At the ωB97M-V//ωB97X-D3(BJ) level, gaseous RhCp(C2H4) (name: (cyclopentadienyl)(ethylene)rhodium) (remark: not checked against measurements) shows a VIE of 6.96 eV, an adiabatic ionization potential of 6.59 eV, a vertical electron affinity of 0.55 eV, an adiabatic electron affinity (EA_a) of 1.05 eV and an anion VDE of 1.42 eV.
According to B2GP-PLYP-D3(BJ)//ωB97X-D3(BJ), gaseous [GaI3]2 (name: gallium triiodide dimer) has a VIE of 8.97 eV.
According to PBE0-D3(BJ)//ωB97X-D3(BJ), gaseous In(hmds) (name: (bis(trimethylsilyl)amido)indium) (remark: not checked against measurements) has a VIE of 7.88 eV, an adiabatic ionization potential of 7.41 eV, a vertical electron affinity of 0.18 eV, an adiabatic electron affinity (EA_a) of 0.41 eV and an anion VDE of 0.53 eV.
According to r2SCAN-D4//ωB97X-D3(BJ), gaseous YCl2(OiPr) (name: dichloro(isopropoxo)yttrium) (remark: not checked against measurements) has a VIE of 9.53 eV, an adiabatic ionization potential of 9.08 eV, a vertical electron affinity of 1.05 eV, an adiabatic electron affinity (EA_a) of 1.17 eV and an anion VDE of 1.33 eV.
At the CCSD(T)//ωB97X-D3(BJ) level, gaseous TeMeCl (name: chloro(methyl)tellurium) (remark: not checked against measurements) shows a VIE of 8.39 eV, an adiabatic ionization potential of 8.35 eV, a vertical electron affinity of 0.35 eV, an adiabatic electron affinity (EA_a) of 1.43 eV and an anion VDE of 2.40 eV.
According to r2SCAN-D4//ωB97X-D3(BJ), gaseous La(SMe)3 (name: tris(methanethiolato)lanthanum) (remark: not checked against measurements) has a VIE of 7.78 eV, an adiabatic ionization potential of 7.45 eV, a vertical electron affinity of 0.90 eV, an adiabatic electron affinity (EA_a) of 0.97 eV and an anion VDE of 1.02 eV.
At the ωB97M-V//ωB97X-D3(BJ) level, gaseous TiF4(CO) (name: carbonyltetrafluorotitanium) (remark: not checked against measurements; probably too low, as the hole spreads too widely) shows a VIE of 14.13 eV.
According to r2SCAN-D4//ωB97X-D3(BJ), gaseous thiophene (remark: this method's mean absolute error is over its lab check's limit) has a VIE of 8.87 eV.
At the CCSD(T)//ωB97X-D3(BJ) level, gaseous NbO(OMe)2 (name: dimethoxooxoniobium) (remark: not checked against measurements) shows a VIE of 7.38 eV, an adiabatic ionization potential of 7.09 eV, a vertical electron affinity of 0.77 eV, an adiabatic electron affinity (EA_a) of 0.94 eV and an anion VDE of 0.98 eV.
According to r2SCAN-D4//ωB97X-D3(BJ), gaseous Ru(allyl)(cod) (name: (allyl)(1,5-cyclooctadiene)ruthenium) (remark: not checked against measurements) has a VIE of 6.73 eV, an adiabatic ionization potential of 6.17 eV, a vertical electron affinity of 0.92 eV, an adiabatic electron affinity (EA_a) of 1.23 eV and an anion VDE of 1.82 eV.
According to PBE0-D3(BJ)//ωB97X-D3(BJ), gaseous PHF (name: fluorohydridophosphorus) (remark: not checked against measurements) has a VIE of 9.66 eV, an adiabatic ionization potential of 9.53 eV, a vertical electron affinity of 0.82 eV, an adiabatic electron affinity (EA_a) of 0.93 eV and an anion VDE of 1.05 eV.
According to r2SCAN-D4//ωB97X-D3(BJ), gaseous ZnI (name: zinc monoiodide) (remark: not checked against measurements) has a VIE of 8.55 eV, an adiabatic ionization potential of 8.50 eV and an adiabatic electron affinity (EA_a) of 2.21 eV.
According to B2GP-PLYP-D3(BJ)//ωB97X-D3(BJ), gaseous Ru(CO)4(PMe3) (name: tetracarbonyl(trimethylphosphine)ruthenium) (remark: not checked against measurements) has a VIE of 7.94 eV and an adiabatic ionization potential of 7.00 eV.
According to CCSD(T)//ωB97X-D3(BJ), gaseous HfF (name: hafnium monofluoride) (remark: not checked against measurements) has a VIE of 7.30 eV, an adiabatic ionization potential of 7.22 eV and a vertical electron affinity of 0.11 eV.
According to r2SCAN-D4//ωB97X-D3(BJ), gaseous TaEtCl3 (name: trichloro(ethyl)tantalum) (remark: not checked against measurements) has a VIE of 6.98 eV, an IP_ad (cation rearranges during geometry optimization) of 6.54 eV and a vertical electron affinity of 1.04 eV.
According to ωB97M-V//ωB97X-D3(BJ), gaseous GaMe(NHtBu) (name: (tert-butylamido)(methyl)gallium) (remark: not checked against measurements) has a VIE of 7.18 eV, an adiabatic ionization potential of 5.81 eV, a vertical electron affinity of 0.75 eV, an adiabatic electron affinity (EA_a) of 1.26 eV and an anion VDE of 1.59 eV.